DFT results

When the (0 1 0) facet of Sn₂GaAu₂ (space group Cmc2₁, No. 36) (6.5 Å slab) is calculated with r2SCAN+SOC (remark: doubtful: the k-mesh, or the interpolation on it, may be too coarse), the WF is 4.21 eV.